Simulation summary

compound; space group; case; theory; remark; result
Ga5PSb4; Imm2; -; PET-MAD-S 1.6 (machine-learned potential); -; mean atomic volume 27 Å^3/atom
Sr₂CN₂F₂; P3̄m1, no. 164; +1% uniaxial deformation along [11̄00], cell otherwise fixed; GGA-PBEsol; -; "total energy per atom referenced to zero strain 0.498 meV per atom; axial stress under uniaxial loading (tensile positive) 0.960 GPa"
Au₂K₂Se₃S; Amm2, no. 38; cell parameters taken from Rb₂Au₂Se₃S; GGA-PBEsol; -; calculated energy band gap 0.9 eV
InLa₂Si; Fm3̄m, no. 225; -; SevenNet-0 (machine-learned potential); -; mean atomic volume 29 Å^3/atom
Rb3PTe4; I-43m; -; DFT-LDA; doubtful: it includes the strain energy of another functional's geometry; enthalpy of formation -0.6 eV per atom
Au₃Y₂Ca; P4/mmm, no. 123; -; HSE06 hybrid DFT; -; calculated energy band gap 0.0 eV
AuAgSrGe₂; I4̄m2, no. 119; -; PET-OMat-S (machine-learned potential); -; min. optical phonon freq. at Γ (imag. as negative) 46.23 cm⁻¹
CsRb2RhF6; R-3; -; r2SCAN meta-GGA; -; "arithmetic mean of the Voigt and Reuss shear moduli 6.10 GPa; E_VRH 17.17 GPa; elastic stiffness constant C11 53.13 GPa; elastic stiffness constant C12 32.07 GPa; elastic stiffness constant C13 19.45 GPa; elastic stiffness constant C33 39.21 GPa"
LuHTeSe; Pm; on the lattice of YHTeSe; HSE06+D3; -; "⟨dNN⟩ 2.237 Å; Lu-site bond distance averaged over the first neighbor shell 3.031 Å"
PtSrBaGe; R3m, no. 160; -; SCAN; -; mean atomic volume 36 Å^3/atom
CuNb₂; I4/mcm, no. 140; -; rMS-RPBEl; -; near-Fermi-level density of states (DOS, window half-width ≈ 0.2 eV) 0.868 states/eV per atom
Cd₃SbBr₂Cl; Pm, no. 6; -; MACE-MPA-0 (machine-learned potential); -; enthalpy of formation -0.7 eV per atom